r2SCAN gives Zr8Nb7MoC16 (P-1) a formation energy per atom of -0.8 eV per atom. r2SCAN+rVV10 predicts that Ga3N20O56W (P1, No. 1) has a formation energy per atom of -0.5 eV per atom. r2SCAN gives GaLuO3 (P63/mmc, No. 194) a formation energy per atom of -3.0 eV per atom. r2SCAN+U predicts that O6UV2 (P-1, No. 2) has a formation energy per atom of -3.0 eV per atom.